Calculated properties

Calculations on Sn interstitial in a-SiBCN with 8% H (charge +4 e, most stable site in each amorphous cell, cell-averaged) with DFT-r2SCAN (remark: the glass is a bond-switching model; the guest binds to a flaw of the glass in some cells) yield an electrons lost by Sn according to Bader charge analysis of 1.28 e and a total magnetization of 0.0 μB.
With DFT-r2SCAN, we obtain for an extra Sn atom in phosphosilicate glass with one P to eight Si (charge 0, mean over cells) (remark: the glass is a bond-switching model) a Bader charge of Sn in the initial state of the migration of 1.48 e, a net spin moment at the start of migration of 0.0 μB, a minimum Sn–neighbour separation at the beginning of the migration path of 2.03 angstrom and a strain energy of the amorphous host at the initial state of the hop of 6.65 eV.
Calculations on cleavage fracture on a (111) plane decorated with Sn_Cu substitutional defects in Cu (copper) [Fm-3m, no. 225] (Sn at the cleaved surface after relaxation, Sn areal density 6.03 nm⁻², i.e. 1 per 3 in-plane primitive cells, uncharged cell, interlayer spacing 2.06 Å at the cut) with DFT-r2SCAN yield a QTAIM atomic charge q(Sn) of 0.28 e, a d_min(Sn-Cu) of 2.613 angstrom and a Sn height above the topmost host atom of 0.67 angstrom.
With DFT-r2SCAN, we obtain for tin diffusing interstitially in TiSi2 (titanium disilicide) [Cmcm, no. 63] (b > c > a) a net Bader charge of the Sn atom in the transition state of -0.36 e, a Sn magnetic moment at the saddle point of 0 μB, a relaxation volume at the saddle point of 34.9 Å3, a minimum Sn-Si distance at the transition state of 2.49 angstrom and a minimum Sn-Ti distance at the transition state of 2.60 angstrom.
Calculations on substitutional tin on the nickel site in Ni2Al3 [P-3m1, no. 164] with DFT-r2SCAN yield a QTAIM atomic charge q(Sn) of -1.49 e, an atomic magnetic moment of tin of 0 μB, a relaxation volume of 16.9 Å3, a d_min(Sn-Al) of 2.57 angstrom and a d_min(Sn-Ni) of 2.69 angstrom.